Simulation summary

orthorhombic HfTiC [Cmmm] | PET-OMat-S (machine-learned potential) | shear modulus (Hill average): 113.6 GPa | Young's modulus (Hill average): 279.2 GPa | Poisson's ratio (Hill average): 0.229 | longitudinal speed of sound in a polycrystal: 6.025 km/s | transverse speed of sound in a polycrystal: 3.573 km/s | elastic Debye temperature: 479.6 K
epsilon-In₂S₃ | PBE | shear modulus (Hill average): 22.69 GPa | Young's modulus (Hill average): 61.52 GPa | elastic constant C11: 113.0 GPa | elastic constant C12: 64.69 GPa | elastic constant C13: 45.81 GPa | elastic constant C33: 103.5 GPa